Relaxed structures from a DFT study of N on As's site at the As core of the 90° Shockley partial in BAs (F-43m)

They can include metastable forms and reference structures, such as a clean host or a free molecule. Learned potentials proposed many of the starting structures, and made any amorphous part.

The defect in the dipole's cell (As287B288N, charge +2), relaxed in r2SCAN:
576
Lattice="16.5858 -16.6472 0.0114 18.557 16.6472 -0.0169 0 0 13.5337" pbc="T T T"
As 17.325 -14.201 0.024
B 19.242 -13.494 0.024
As 13.282 -11.44 0.016
As 19.15 -11.42 0.016
B 15.236 -10.737 0.018
B 21.07 -10.701 0.011
As 9.281 -8.68 0.017
As 15.202 -8.651 0.013
As 21.04 -8.646 0.008
B 17.162 -7.964 0.012
As 17.184 -5.884 0.011
As 22.989 -5.914 0
B 24.937 -5.26 0.021
B 7.259 -5.171 0.011
B 13.264 -5.173 0.009
B 19.149 -5.202 0.006
As 7.191 -3.077 0.003
As 13.347 -3.083 0.009
B 3.212 -2.429 0.024
B 15.362 -2.414 0.009
As 15.58 -0.337 0.022
B 17.565 0.35 0.003
B 0.983 0.356 0.032
As 17.798 2.424 0.008
As 29.991 2.372 0.013
As 6.49 2.491 0.006
As 12.066 2.557 0.021
B 25.825 2.997 0.027
B 19.787 3.113 0.005
B 31.934 3.127 0.009
B 14.004 3.177 0.008
As 25.849 5.123 0.013
As 14.079 5.23 0.007
As 19.893 5.191 0.006
B 27.838 5.841 0.004
B 16.023 5.902 0.005
B 21.876 5.868 0.009
As 16.053 7.965 0.005
As 21.908 7.958 0.007
B 12.188 8.639 0.011
B 17.995 8.657 0.003
B 23.877 8.651 0.011
As 12.178 10.676 0.03
As 17.973 10.732 0.001
As 23.86 10.751 0.004
B 14.096 11.373 -0.008
B 19.913 11.43 0.002
As 19.83 13.51 0.001
B 26.902 -2.6 0.109
As 2.984 -0.336 0.064
B 6.742 0.395 0.079
B 11.608 0.571 0.294
As 27.209 -0.605 0.411
B 9.951 0.565 0.992
As 29.484 -0.561 1.541
As 9.324 2.544 1.526
As 10.308 -3.004 1.591
B 7.363 5.969 1.643
As 14.402 -14.213 1.71
B 16.332 -13.5 1.714
As 16.233 -11.425 1.709
As 22.037 -11.395 1.693
B 12.254 -10.782 1.707
B 18.171 -10.73 1.707
As 12.236 -8.668 1.699
As 18.136 -8.655 1.703
As 23.93 -8.647 1.678
B 8.291 -7.966 1.71
B 14.211 -7.967 1.706
B 20.079 -7.962 1.7
B 25.872 -7.999 1.694
As 25.871 -5.974 1.705
As 14.233 -5.869 1.706
As 20.099 -5.896 1.699
As 8.291 -5.839 1.698
B 16.217 -5.193 1.704
B 22.049 -5.221 1.694
B 10.281 -5.124 1.651
As 22.124 -3.155 1.69
As 4.239 -3.103 1.718
As 16.314 -3.11 1.703
B 29.69 -2.587 1.694
B 24.068 -2.499 1.68
B 6.199 -2.366 1.729
B 12.391 -2.351 1.684
B 18.312 -2.428 1.69
As 18.494 -0.354 1.688
As 24.242 -0.423 1.674
B 20.495 0.333 1.662
B 33.223 0.346 1.681
B 14.7 0.365 1.727
As 14.904 2.443 1.702
As 20.751 2.402 1.687
As 3.637 2.456 1.709
B 28.869 2.979 1.702
B 16.867 3.123 1.701
B 22.788 3.053 1.685
B 5.52 3.195 1.688
B 11.177 3.311 1.679
As 28.826 5.119 1.695
As 16.968 5.198 1.698
As 22.864 5.152 1.693
As 11.199 5.32 1.686
B 24.862 5.824 1.715
B 13.142 5.934 1.695
B 18.931 5.886 1.698
As 24.879 7.949 1.702
As 13.155 7.972 1.703
As 18.967 7.966 1.697
B 15.088 8.656 1.695
B 20.926 8.656 1.698
As 15.067 10.714 1.694
As 20.909 10.744 1.696
B 16.99 11.417 1.691
B 22.864 11.454 1.697
As 16.9 13.487 1.68
B 18.817 14.198 1.686
As 18.609 16.292 1.695
B 27.803 -5.326 1.755
As 27.791 -3.301 1.798
As 12.733 -0.276 1.768
B 3.96 0.376 1.769
As 26.739 2.305 1.772
As 6.028 -0.266 1.865
B 26.194 0.273 1.936
As 9.848 -0.232 3.026
B 8.352 3.277 3.249
B 9.404 -2.298 3.291
As 32.272 -0.383 3.342
B 23.31 0.289 3.344
B 30.231 0.309 3.314
As 8.327 5.301 3.315
As 17.327 -14.202 3.405
B 19.242 -13.491 3.408
As 13.279 -11.446 3.397
As 19.148 -11.422 3.399
B 15.234 -10.742 3.398
B 21.071 -10.72 3.392
As 9.28 -8.683 3.399
As 15.202 -8.656 3.396
As 21.036 -8.662 3.39
B 11.25 -7.953 3.387
B 17.161 -7.968 3.394
B 22.969 -7.981 3.377
As 17.185 -5.888 3.393
As 22.973 -5.942 3.386
As 11.26 -5.831 3.369
B 24.915 -5.321 3.392
B 13.255 -5.158 3.398
B 19.147 -5.203 3.391
B 7.309 -5.112 3.398
As 24.931 -3.306 3.398
As 30.632 -3.21 3.407
As 13.322 -3.059 3.406
As 19.238 -3.13 3.389
As 7.297 -2.973 3.392
B 3.192 -2.434 3.401
B 15.359 -2.407 3.404
B 21.2 -2.449 3.386
As 21.359 -0.375 3.37
As 2.966 -0.339 3.415
As 15.565 -0.331 3.439
B 17.576 0.348 3.408
B 0.99 0.357 3.392
B 11.789 0.401 3.443
As 23.721 2.349 3.413
As 17.806 2.423 3.392
As 29.963 2.383 3.376
As 12.027 2.493 3.372
As 6.467 2.556 3.395
B 13.978 3.143 3.39
B 19.799 3.107 3.385
B 31.923 3.118 3.378
As 25.844 5.122 3.433
As 14.064 5.211 3.388
As 19.9 5.188 3.387
B 27.839 5.836 3.396
B 16.013 5.89 3.388
B 21.886 5.862 3.388
B 10.249 5.971 3.375
As 10.248 7.995 3.387
As 16.045 7.958 3.387
As 21.918 7.962 3.387
B 12.194 8.635 3.4
B 17.989 8.653 3.387
B 23.892 8.667 3.39
As 12.186 10.667 3.42
As 17.968 10.728 3.384
As 23.887 10.782 3.385
B 14.099 11.381 3.395
B 19.907 11.425 3.385
As 19.816 13.503 3.381
B 15.929 14.179 3.376
B 26.824 -2.601 3.506
B 25.816 3 3.475
B 6.92 0.561 3.691
As 26.514 -0.599 3.81
B 8.566 0.555 4.4
As 24.232 -0.581 4.934
As 9.19 2.526 4.929
As 10.295 -3.003 5.039
B 33.216 0.346 5.047
B 7.37 5.958 5.032
As 14.389 -14.216 5.09
B 16.325 -13.506 5.096
As 16.229 -11.429 5.093
As 22.035 -11.386 5.092
B 12.279 -10.749 5.089
B 18.168 -10.734 5.091
As 12.251 -8.651 5.08
As 18.132 -8.66 5.088
As 23.934 -8.649 5.067
B 8.289 -7.97 5.091
B 14.22 -7.958 5.086
B 20.074 -7.971 5.083
B 25.871 -7.983 5.088
As 25.872 -5.956 5.096
As 14.241 -5.867 5.084
As 20.09 -5.909 5.085
As 8.291 -5.845 5.086
B 27.807 -5.31 5.122
B 16.223 -5.192 5.086
B 22.035 -5.244 5.08
B 10.275 -5.126 5.066
As 22.093 -3.195 5.085
As 4.219 -3.121 5.085
As 16.323 -3.113 5.091
B 24.026 -2.586 5.109
B 29.651 -2.509 5.087
B 6.159 -2.369 5.082
B 18.32 -2.427 5.092
B 12.343 -2.346 5.117
As 18.507 -0.352 5.094
As 29.475 -0.414 5.054
B 20.488 0.337 5.077
B 3.842 0.372 5.122
B 14.582 0.371 5.143
As 14.889 2.442 5.09
As 20.739 2.408 5.086
As 3.633 2.463 5.09
B 16.862 3.118 5.08
B 22.76 3.071 5.093
B 28.953 3.085 5.096
B 5.524 3.215 5.091
B 11.127 3.185 5.061
As 11.172 5.249 5.068
As 16.966 5.196 5.08
As 22.855 5.164 5.089
As 28.877 5.174 5.084
B 24.848 5.849 5.102
B 13.121 5.9 5.081
B 18.931 5.882 5.078
As 13.143 7.951 5.089
As 18.966 7.962 5.077
As 24.873 7.96 5.087
B 15.083 8.638 5.08
B 20.925 8.65 5.078
As 15.068 10.696 5.08
As 20.905 10.737 5.075
B 16.989 11.415 5.076
B 22.857 11.441 5.076
As 16.906 13.49 5.076
B 18.826 14.199 5.076
As 18.624 16.294 5.061
As 27.79 -3.279 5.159
As 5.795 -0.285 5.172
As 12.502 -0.254 5.239
As 26.987 2.343 5.165
B 27.527 0.303 5.325
As 8.673 -0.264 6.405
B 9.141 -2.329 6.665
As 21.449 -0.388 6.738
As 32.349 -0.375 6.749
B 23.504 0.249 6.727
B 30.409 0.302 6.716
B 8.348 3.261 6.661
As 8.319 5.291 6.721
As 17.325 -14.201 6.791
B 19.242 -13.494 6.791
As 13.284 -11.439 6.784
As 19.151 -11.419 6.784
B 15.237 -10.736 6.786
B 21.07 -10.701 6.778
As 9.281 -8.679 6.784
As 15.203 -8.65 6.781
As 21.041 -8.645 6.777
B 11.254 -7.963 6.769
B 17.163 -7.963 6.781
B 22.978 -7.959 6.762
As 11.272 -5.852 6.751
As 17.184 -5.883 6.78
As 22.99 -5.912 6.775
B 24.94 -5.261 6.785
B 7.259 -5.171 6.777
B 13.264 -5.173 6.775
B 19.15 -5.202 6.779
As 30.605 -3.223 6.778
As 7.19 -3.077 6.769
As 13.347 -3.083 6.775
As 19.261 -3.128 6.794
B 21.256 -2.452 6.798
B 3.212 -2.429 6.792
B 15.362 -2.414 6.776
As 2.984 -0.336 6.832
As 15.58 -0.337 6.788
B 17.564 0.35 6.771
B 0.983 0.356 6.8
B 6.741 0.395 6.846
As 23.767 2.338 6.764
As 17.798 2.424 6.775
As 29.995 2.376 6.784
As 6.49 2.491 6.775
As 12.066 2.557 6.789
B 25.829 3.002 6.807
B 19.787 3.113 6.772
B 31.936 3.129 6.778
B 14.003 3.177 6.774
As 25.85 5.126 6.785
As 14.079 5.23 6.775
As 19.893 5.191 6.773
B 27.839 5.843 6.772
B 16.023 5.902 6.771
B 21.876 5.868 6.776
B 10.243 5.967 6.761
As 10.239 8.009 6.776
As 16.053 7.965 6.773
As 21.908 7.958 6.773
B 12.188 8.64 6.782
B 17.995 8.657 6.77
B 23.876 8.651 6.778
As 12.177 10.676 6.798
As 17.974 10.732 6.769
As 23.86 10.751 6.771
B 14.097 11.374 6.765
B 19.913 11.43 6.769
As 19.831 13.51 6.769
B 15.917 14.178 6.77
As 24.974 -3.224 6.875
B 26.905 -2.591 6.873
B 11.607 0.571 7.06
As 27.211 -0.594 7.178
B 9.951 0.564 7.759
As 29.478 -0.553 8.312
As 9.324 2.542 8.294
B 10.281 -5.124 8.418
As 10.307 -3.004 8.357
B 12.389 -2.352 8.449
B 20.489 0.337 8.434
B 11.178 3.308 8.45
B 7.365 5.979 8.413
As 14.405 -14.211 8.478
B 16.334 -13.498 8.482
As 16.235 -11.423 8.476
As 22.041 -11.388 8.462
B 12.254 -10.781 8.474
B 18.173 -10.727 8.474
As 12.236 -8.668 8.466
As 18.139 -8.654 8.471
As 23.932 -8.633 8.45
B 8.291 -7.965 8.477
B 14.21 -7.967 8.473
B 20.081 -7.958 8.469
B 25.856 -7.95 8.491
As 14.231 -5.87 8.472
As 20.098 -5.896 8.47
As 25.851 -5.892 8.509
As 8.291 -5.838 8.464
B 27.8 -5.321 8.513
B 16.213 -5.193 8.471
B 22.042 -5.221 8.471
As 22.177 -3.171 8.522
As 4.241 -3.103 8.485
As 16.302 -3.11 8.474
B 29.642 -2.58 8.493
B 6.2 -2.365 8.496
B 18.293 -2.427 8.468
As 24.271 -0.479 8.498
As 18.488 -0.352 8.457
As 12.732 -0.277 8.534
B 33.226 0.349 8.452
B 3.962 0.378 8.536
B 14.698 0.365 8.492
As 26.745 2.305 8.547
As 14.903 2.443 8.468
As 20.748 2.407 8.457
As 3.639 2.459 8.476
B 28.872 2.982 8.473
B 16.865 3.124 8.467
B 22.784 3.066 8.46
B 5.521 3.2 8.456
As 28.827 5.121 8.463
As 16.968 5.199 8.464
As 22.862 5.16 8.463
As 11.201 5.316 8.46
B 24.86 5.829 8.484
B 13.142 5.935 8.464
B 18.93 5.888 8.463
As 13.156 7.973 8.472
As 18.967 7.967 8.463
As 24.879 7.952 8.47
B 15.089 8.655 8.464
B 20.926 8.658 8.463
As 15.067 10.712 8.464
As 20.91 10.745 8.462
B 16.99 11.417 8.46
B 22.865 11.454 8.464
As 16.907 13.488 8.455
B 18.823 14.2 8.459
As 18.612 16.294 8.465
As 27.713 -3.304 8.594
As 6.029 -0.266 8.633
B 26.203 0.271 8.716
B 24.208 -2.64 8.764
As 9.848 -0.234 9.793
B 8.352 3.28 10.016
B 23.003 -7.93 10.144
As 11.258 -5.832 10.136
B 9.404 -2.298 10.058
As 21.355 -0.377 10.135
As 32.269 -0.381 10.109
B 23.306 0.299 10.104
B 30.227 0.313 10.08
As 29.965 2.386 10.144
As 12.028 2.487 10.139
B 31.925 3.12 10.145
As 8.328 5.304 10.082
B 10.247 5.979 10.142
As 19.822 13.504 10.148
B 15.922 14.181 10.143
As 17.332 -14.197 10.173
B 19.247 -13.483 10.175
As 13.279 -11.445 10.164
As 19.156 -11.411 10.166
B 15.234 -10.741 10.165
B 21.082 -10.7 10.159
As 9.279 -8.683 10.166
As 15.201 -8.656 10.163
As 21.056 -8.631 10.157
B 11.249 -7.953 10.154
B 17.16 -7.968 10.161
As 17.181 -5.889 10.16
As 23.014 -5.862 10.156
B 13.253 -5.158 10.164
B 19.141 -5.203 10.158
B 7.309 -5.112 10.165
B 24.915 -4.958 10.169
N 24.938 -3.278 10.183
As 30.619 -3.209 10.172
As 13.314 -3.06 10.173
As 19.227 -3.131 10.156
As 7.297 -2.973 10.159
B 21.185 -2.456 10.154
B 3.196 -2.433 10.169
B 15.346 -2.407 10.171
As 2.969 -0.338 10.182
As 15.56 -0.331 10.206
B 0.993 0.361 10.16
B 11.79 0.397 10.21
B 17.569 0.351 10.174
As 17.802 2.425 10.158
As 23.717 2.354 10.178
As 6.468 2.558 10.162
B 25.812 3.001 10.241
B 13.978 3.142 10.157
B 19.793 3.112 10.151
As 25.843 5.123 10.2
As 14.065 5.21 10.155
As 19.898 5.193 10.153
B 27.837 5.836 10.163
B 16.015 5.889 10.154
B 21.882 5.872 10.154
As 10.244 8.009 10.154
As 16.048 7.956 10.154
As 21.917 7.967 10.153
B 12.192 8.64 10.166
B 17.991 8.652 10.154
B 23.891 8.67 10.157
As 12.18 10.673 10.186
As 17.97 10.727 10.151
As 23.887 10.784 10.152
B 14.094 11.382 10.161
B 19.908 11.426 10.152
B 26.481 -2.736 10.266
B 6.921 0.563 10.458
As 26.465 -0.65 10.571
B 8.566 0.555 11.166
B 24.16 -2.709 11.553
As 24.233 -0.63 11.639
As 9.191 2.525 11.694
As 12.249 -8.653 11.846
As 23.936 -8.636 11.829
B 20.075 -7.968 11.849
B 25.856 -7.938 11.826
As 20.087 -5.91 11.848
As 25.853 -5.881 11.834
B 22.026 -5.246 11.839
B 10.275 -5.126 11.833
As 22.148 -3.212 11.791
As 10.294 -3.003 11.807
B 29.596 -2.507 11.816
B 6.16 -2.368 11.85
B 18.301 -2.427 11.848
As 29.461 -0.417 11.81
B 20.48 0.342 11.835
B 33.216 0.348 11.812
As 20.735 2.413 11.848
B 16.861 3.119 11.848
B 22.753 3.088 11.847
B 11.128 3.182 11.824
As 11.174 5.245 11.828
As 16.967 5.197 11.847
As 28.873 5.168 11.85
B 13.121 5.901 11.846
B 18.931 5.883 11.846
B 7.372 5.966 11.795
As 18.967 7.963 11.845
B 15.084 8.637 11.845
B 20.925 8.652 11.846
As 15.068 10.694 11.843
As 20.905 10.738 11.842
B 16.989 11.415 11.841
B 22.858 11.442 11.843
As 16.91 13.491 11.834
B 18.829 14.2 11.839
As 18.625 16.295 11.826
As 14.39 -14.214 11.856
B 16.326 -13.504 11.862
As 16.23 -11.428 11.859
As 22.038 -11.38 11.858
B 12.276 -10.752 11.856
B 18.169 -10.732 11.857
As 18.133 -8.66 11.853
B 8.289 -7.969 11.858
B 14.218 -7.959 11.853
As 14.238 -5.869 11.851
As 8.291 -5.845 11.853
B 27.804 -5.309 11.895
B 16.219 -5.193 11.852
As 27.711 -3.289 11.891
As 4.221 -3.12 11.853
As 16.312 -3.113 11.854
B 12.341 -2.347 11.886
As 18.501 -0.351 11.857
As 5.796 -0.284 11.939
B 3.844 0.374 11.889
B 14.581 0.371 11.911
As 26.981 2.323 11.92
As 14.889 2.442 11.857
As 3.635 2.466 11.857
B 28.947 3.076 11.86
B 5.525 3.219 11.857
As 22.851 5.174 11.851
B 24.847 5.852 11.867
As 13.145 7.953 11.853
As 24.873 7.962 11.854
As 12.502 -0.256 12.007
B 27.508 0.266 12.08
As 8.673 -0.264 13.172
B 9.141 -2.329 13.433
B 23.492 0.257 13.444
B 8.348 3.26 13.425
B 11.254 -7.964 13.536
B 22.977 -7.96 13.526
As 11.272 -5.852 13.518
As 24.97 -3.221 13.49
As 30.599 -3.226 13.509
As 19.261 -3.129 13.524
B 21.257 -2.454 13.504
As 21.444 -0.387 13.486
As 32.344 -0.375 13.509
B 30.401 0.298 13.474
As 23.762 2.342 13.495
As 8.319 5.29 13.482
B 10.243 5.966 13.508
As 10.24 8.007 13.512
B 15.912 14.178 13.513
